Computed values

Formula  System  Theory  Remark  Result
OH⁻-induced splitting of Si(OSiH₃)(OH)F-OSiH₃ (SiO₂ model cluster) at its Si–O bond under aqueous conditions  3 added explicit waters, c(etchant) = 1 mol/L, along the associative path  LC-ωPBE-D3(BJ)/SMD//B3LYP-D4  this method missed its lab check; the change with temperature is unreliable  log10(k_Eyring/s⁻¹) per bond at 80 °C with 1 mol/L etchant 3.0
attack by H₃PO₄(aq) on the SiON model cluster Si(OSiH₃)₂(OH)-NHSiH₃ with rupture of the Si–N bond  3 added explicit waters, c(etchant) = 1 mol/L, along the associative path  ωB97M-V/C-PCM//B3LYP-D4  this method missed its lab check; the change with temperature is unreliable; ωB97M-V's Si-N barriers are far below those from measured etch rates  log10(k_Eyring/s⁻¹) per bond at 80 °C with 1 mol/L etchant 4.8; log10(k_Eyring/s⁻¹) per bond at 160 °C with 1 mol/L etchant 4.4
reaction Ge(GeH₃)₂(SiH₃)-H + F⁻ (Ge-H cleavage, aqueous, SiGe cluster model)  1 M etchant, +3 explicit H2O, direct reaction, no adduct formed  PBE0-D3(BJ)/SMD//B3LYP-D4  this method missed its lab check; the change with temperature is unreliable; ωB97M-V's barriers for Ge and SiGe are far above those from measured etch rates  log10(k_Eyring/s⁻¹) per bond at 80 °C with 1 mol/L etchant -13.5
H₃PO₄-assisted hydrolysis of the Si–O bond in the SiO₂ cluster model Si(OH)₂F-OSiH₃ in aqueous solution  3 added explicit waters, c(etchant) = 1 mol/L, along the associative path  PBE0-D3(BJ)/SMD//B3LYP-D4  this method missed its lab check; the change with temperature is unreliable  log10(k_Eyring/s⁻¹) per bond at 80 °C with 1 mol/L etchant 3.2; log10(k_Eyring/s⁻¹) per bond at 160 °C with 1 mol/L etchant 3.1
oxidation of the Ge–H bond in Ge(OH)₃-H by H₂O₂ in aqueous solution  with 3 extra water molecules treated explicitly, 1 mol L⁻¹ etchant, oxidation via a multistep mechanism  PBE0-D3(BJ)/SMD//B3LYP-D4  this method missed its lab check; the change with temperature is unreliable; ωB97M-V's barriers for Ge and SiGe are far above those from measured etch rates  log10(k_Eyring/s⁻¹) per bond at 80 °C with 1 mol/L etchant -7.2
aqueous HF + HCl etch step that breaks the Si-O bond of the SiO₂ model cluster Si(OH)₂F-OSiH₃  associative mechanism, 3 additional explicit waters, preformed etchant complex at 1 mol/L  LC-ωPBE-D3(BJ)/SMD//B3LYP-D4  this method missed its lab check; the change with temperature is unreliable  log10 of the pseudo-first-order Eyring rate constant per bond in s⁻¹ at 80 °C and 1 mol/L preassociated etchant 3.8
the aqueous cleavage of the Si-O bond of Si(OPO(OH)2)(OSiH3)2-OSiH3 (a cluster model of SiO2) by HF with H3O⁺  3 further explicit waters, etchant at 1 mol/L, its parts already together, associative path  PBE0-D3(BJ)/SMD//B3LYP-D4  this method missed its lab check; the change with temperature is unreliable  log10 of the pseudo-first-order Eyring rate constant per bond in s⁻¹ at 80 °C and 1 mol/L preassociated etchant 4.1
the aqueous cleavage of the Hf-O bond of Hf(OH)3-OHf(OH)3 (a cluster model of HfO2) by NH3  3 further explicit waters, etchant at 1 mol/L, a path on which the metal first binds the new group  LC-ωPBE-D3(BJ)/SMD//B3LYP-D4  this method missed its lab check; the change with temperature is unreliable; the metal has fewer neighbors than in many solids, so may react far more easily than its film; the metal may hold too few waters; ωB97M-V's barriers on metals are below measured ones; forms with a further bridge, which can be much lower, were left out  log10(k_Eyring/s⁻¹) per bond at 80 °C with 1 mol/L etchant 2.7
Si(NH₂)₃-NHSiH₃ + NH₃ reaction in water (Si–N bond breaking, silicon nitride cluster model)  3 added explicit waters, c(etchant) = 1 mol/L, along the associative path  ωB97M-V/C-PCM//B3LYP-D4  this method missed its lab check; the change with temperature is unreliable; ωB97M-V's Si-N barriers are far below those from measured etch rates  log10(k_Eyring/s⁻¹) per bond at 80 °C with 1 mol/L etchant -7.9
attack of aqueous HF on Ge(SiH₃)(OH)₂–H (molecular model of SiGe) with Ge–H bond rupture  1 M etchant, +3 explicit H2O, direct reaction, no adduct formed  DLPNO-CCSD(T)/CBS//B3LYP-D4 plus ωB97M-V/SMD solvation  this method missed its lab check; the change with temperature is unreliable; a lower path may exist; ωB97M-V's barriers for Ge and SiGe are far above those from measured etch rates  log10(k_Eyring/s⁻¹) per bond at 80 °C with 1 mol/L etchant -8.3
Al(OH)₂(H₂O)–OAl(OH)₂(H₂O) + H2O (aqueous Al–O cleavage, Al₂O₃ cluster model)  pure-water hydrolysis, 3 explicit water molecules added  LC-ωPBE-D3(BJ)/SMD//B3LYP-D4  this method missed its lab check; the change with temperature is unreliable; the metal has fewer neighbors than in many solids, so may react far more easily than its film; the metal may hold too few waters; ωB97M-V's barriers on metals are below measured ones; forms with a further bridge, which can be much lower, were left out  log10 of the reaction rate per bond in 1/s from the Eyring equation for pure water at 80 °C 7.4; log10 of the reaction rate per bond in 1/s from the Eyring equation for pure water at 160 °C 6.5
splitting of the Si–N linkage of Si(OSiH₃)₂(OH)-NHSiH₃ (a molecular model of silicon oxynitride) by the HF₂⁻ anion in aqueous media  3 added explicit waters, c(etchant) = 1 mol/L, along the associative path  LC-ωPBE-D3(BJ)/SMD//B3LYP-D4  this method missed its lab check; the change with temperature is unreliable; a lower path may exist; ωB97M-V's Si-N barriers are far below those from measured etch rates  log10(k_Eyring/s⁻¹) per bond at 80 °C with 1 mol/L etchant 1.8
H₃O⁺-assisted cleavage of the Si–N bond by HF in water for the Si(NH₂)₃-N(CH₃)₂ cluster model of SiCN  associative mechanism, 3 additional explicit waters, preformed etchant complex at 1 mol/L  r²SCAN-D4/SMD//B3LYP-D4  this method missed its lab check; the change with temperature is unreliable; probably overstates the barrier, as another protonated group would leave first; ωB97M-V's Si-N barriers are far below those from measured etch rates  log10 of the pseudo-first-order Eyring rate constant per bond in s⁻¹ at 80 °C and 1 mol/L preassociated etchant 6.1
Si-H oxidation of SiH₃-H by CH3COOOH(aq)  single-step oxidation in 1 M etchant, 3 extra water molecules treated explicitly  ωB97M-V/C-PCM//B3LYP-D4  this method missed its lab check; the change with temperature is unreliable  log10(k_Eyring/s⁻¹) per bond at 80 °C with 1 mol/L etchant -10.1
Si–Ge bond oxidation in Si(GeH₃)₂(OH)-GeH₃ (SiGe cluster model) by aqueous H₂O₂  with 3 extra water molecules treated explicitly, 1 mol L⁻¹ etchant, oxidation via a multistep mechanism  LC-ωPBE-D3(BJ)/SMD//B3LYP-D4  this method missed its lab check; the change with temperature is unreliable; ωB97M-V's barriers for Ge and SiGe are far above those from measured etch rates  log10(k_Eyring/s⁻¹) per bond at 80 °C with 1 mol/L etchant -5.0
the aqueous cleavage of the Ge-N bond of Ge(OH)3-NH2 (a cluster model of the oxidised surface of a nitride of Ge) by HF  3 further explicit waters, etchant at 1 mol/L, associative path  LC-ωPBE-D3(BJ)/SMD//B3LYP-D4  this method missed its lab check; the change with temperature is unreliable; a structure keeps a stray imaginary mode  log10(k_Eyring/s⁻¹) per bond at 80 °C with 1 mol/L etchant 7.4
the aqueous cleavage of the Ge-Si bond of Ge(SiH3)(OH)2-SiH3 (a cluster model of SiGe) by OH⁻ with N(CH3)4⁺  3 further explicit waters, etchant at 1 mol/L, its parts already together, associative path  PBE0-D3(BJ)/SMD//B3LYP-D4  this method missed its lab check; the change with temperature is unreliable; ωB97M-V's barriers for Ge and SiGe are far above those from measured etch rates  log10 of the pseudo-first-order Eyring rate constant per bond in s⁻¹ at 80 °C and 1 mol/L preassociated etchant 1.6
aqueous-phase scission of the silicon–oxygen bond in Si(OH)₂F-OSi(OH)₃ (a molecular model for SiO₂) by H₃PO₄  3 added explicit waters, c(etchant) = 1 mol/L, along the associative path  r²SCAN-D4/SMD//B3LYP-D4  this method missed its lab check; the change with temperature is unreliable  log10(k_Eyring/s⁻¹) per bond at 80 °C with 1 mol/L etchant 4.0; log10(k_Eyring/s⁻¹) per bond at 160 °C with 1 mol/L etchant 3.3
Hf-N bond-breaking reaction in wet etching of an oxidized hafnium nitride surface (modeled as the cluster Hf(OH)₃-NH₂) by aqueous OH⁻  3 more waters included explicitly, 1 mol dm⁻³ etchant, proceeds by hydrolysis  ωB97M-V/C-PCM//B3LYP-D4  this method missed its lab check; the change with temperature is unreliable; the metal has fewer neighbors than in many solids, so may react far more easily than its film; the metal may hold too few waters; ωB97M-V's barriers on metals are below measured ones  log10(k_Eyring/s⁻¹) per bond at 80 °C with 1 mol/L etchant 5.2
aqueous cleavage of the Si-O bond of Si(CH3)2-O in the ring Si(CH3)2O(SiH2O)2 (a cluster model of a low-k organosilicate) by HF  3 added explicit waters, c(etchant) = 1 mol/L, along the associative path  ωB97M-V/C-PCM//B3LYP-D4  this method missed its lab check; the change with temperature is unreliable  log10(k_Eyring/s⁻¹) per bond at 80 °C with 1 mol/L etchant -3.9
the aqueous oxidation of the Si-Ge bond of SiH(GeH3)(OH)-GeH3 (a cluster model of SiGe) by H2O2  3 further explicit waters, etchant at 1 mol/L, multistep oxidation  LC-ωPBE-D3(BJ)/SMD//B3LYP-D4  this method missed its lab check; the change with temperature is unreliable; ωB97M-V's barriers for Ge and SiGe are far above those from measured etch rates  log10(k_Eyring/s⁻¹) per bond at 80 °C with 1 mol/L etchant -4.9
Si(NH₂)F₂-NH₂ + H₃PO₄ reaction in water (Si–N bond breaking, silicon nitride cluster model)  3 added explicit waters, c(etchant) = 1 mol/L, along the associative path  r²SCAN-D4/SMD//B3LYP-D4  this method missed its lab check; the change with temperature is unreliable; ωB97M-V's Si-N barriers are far below those from measured etch rates  log10(k_Eyring/s⁻¹) per bond at 80 °C with 1 mol/L etchant 4.6; log10(k_Eyring/s⁻¹) per bond at 160 °C with 1 mol/L etchant 6.4
aqueous cleavage of the Si-As bond of Si(OH)3-AsH2 (a cluster model of arsenic-doped silicon) by HF2⁻  3 added explicit waters, c(etchant) = 1 mol/L, along the associative path  ωB97M-V/C-PCM//B3LYP-D4  this method missed its lab check; the change with temperature is unreliable  log10(k_Eyring/s⁻¹) per bond at 80 °C with 1 mol/L etchant 2.3
splitting of the Si–O linkage of Si(OSiH₃)₂(NH₂)-OSiH₃ (a molecular model of silicon oxynitride) by the HF₂⁻ anion in aqueous media  3 added explicit waters, c(etchant) = 1 mol/L, along the associative path  LC-ωPBE-D3(BJ)/SMD//B3LYP-D4  this method missed its lab check; the change with temperature is unreliable; probably overstates the barrier, as another protonated group would leave first  log10(k_Eyring/s⁻¹) per bond at 80 °C with 1 mol/L etchant 1.5
F⁻-induced B–O bond scission in the B₂O₃ model cluster B(OH)₂-OB(OH)₂ in water  3 added explicit waters, c(etchant) = 1 mol/L, along the associative path  DLPNO-CCSD(T)/CBS//B3LYP-D4 plus ωB97M-V/SMD solvation  this method missed its lab check; the change with temperature is unreliable  log10(k_Eyring/s⁻¹) per bond at 80 °C with 1 mol/L etchant 0.9
rupture of the Si–N linkage upon HF₂⁻ attack on SiF₃–NHSiH₃ (a molecular model of silicon nitride) in aqueous media  3 added explicit waters, c(etchant) = 1 mol/L, along the associative path  r²SCAN-D4/SMD//B3LYP-D4  this method missed its lab check; the change with temperature is unreliable; ωB97M-V's Si-N barriers are far below those from measured etch rates  log10(k_Eyring/s⁻¹) per bond at 80 °C with 1 mol/L etchant 8.3
the aqueous cleavage of the Si-Si bond of SiH(GeH3)(SiH3)-SiH3 (a cluster model of SiGe) by HF2⁻  3 further explicit waters, etchant at 1 mol/L, associative path  r²SCAN-D4/SMD//B3LYP-D4  this method missed its lab check; the change with temperature is unreliable  log10(k_Eyring/s⁻¹) per bond at 80 °C with 1 mol/L etchant -5.8
F⁻-induced scission of the Ge-H bond of GeH(GeH₃)(OH)-H (a Ge model cluster) in water  3 added explicit waters, c(etchant) = 1 mol/L, along the associative path  PBE0-D3(BJ)/SMD//B3LYP-D4  this method missed its lab check; the change with temperature is unreliable; rough, as its top isn't a saddle; ωB97M-V's barriers for Ge and SiGe are far above those from measured etch rates  log10(k_Eyring/s⁻¹) per bond at 80 °C with 1 mol/L etchant -10.1
Ge(OGeH₃)(OH)₂–OGeH₃ + H2O (aqueous Ge–O cleavage, GeO₂ cluster model)  in neat water with 3 additional explicit waters, associative route  LC-ωPBE-D3(BJ)/SMD//B3LYP-D4  this method missed its lab check; the change with temperature is unreliable  log10 of the reaction rate per bond in 1/s from the Eyring equation for pure water at 80 °C 1.3; log10 of the reaction rate per bond in 1/s from the Eyring equation for pure water at 160 °C 1.6
aqueous-phase reaction of OH⁻ with Si(OH)₃-SiH₃ (Si cluster model) that breaks the Si-Si bond  3 added explicit waters, c(etchant) = 1 mol/L, along the associative path  PBE0-D3(BJ)/SMD//B3LYP-D4  this method missed its lab check; the change with temperature is unreliable  log10(k_Eyring/s⁻¹) per bond at 80 °C with 1 mol/L etchant 4.7
the aqueous cleavage of the Si-B bond of SiH2(OH)-BH3⁻ (a cluster model of boron-doped silicon) by HF2⁻  3 further explicit waters, etchant at 1 mol/L, direct path with no adduct  ωB97M-V/C-PCM//B3LYP-D4  this method missed its lab check; the change with temperature is unreliable; continuum solvation is poor at so high a charge  log10(k_Eyring/s⁻¹) per bond at 80 °C with 1 mol/L etchant -6.8
aqueous cleavage of the Si-O bond of SiH2(OH)-OSiH3 (a cluster model of hydrogen silsesquioxane) by water (helped by H3PO4)  3 added explicit waters, c(etchant) = 1 mol/L, along the associative path  ωB97M-V/C-PCM//B3LYP-D4  this method missed its lab check; the change with temperature is unreliable  log10(k_Eyring/s⁻¹) per bond at 80 °C with 1 mol/L etchant -1.0; log10(k_Eyring/s⁻¹) per bond at 160 °C with 1 mol/L etchant -0.4